DFT results

At the PBEsol, at 300 K with vibrations level, NaHoIn6 (P4/mmm, No. 123) shows a V(300 K) from PBEsol including phonons of 24.56 Å3/atom.
According to GGA-PBEsol, RbAgPb3 (I4mm) has an ω_ln of 5.6 meV, a λ_L (clean limit) of 59 nm, a coherence length ξ of the defect-free superconductor of 583 nm, a superconducting gap variation over the Fermi surface of 16 % and a λ⟨ω²⟩ of 32 meV².
At the r²SCAN level, Cs2KBi (P63/mmc, No. 194) shows a magnetic moment per atom of 0.00 μB/atom.
According to r2SCAN+rVV10, calcite-type barium carbonate has a mass density of 3.90 g/cm³, an energy relative to the most stable decomposition products of 88 meV atom⁻¹ and an E_coh of 6.10 eV per atom. Measurements on BaCO3 (witherite, Pnma) find a density of 4.308 g/cm³ (299 K, X-ray cell volume).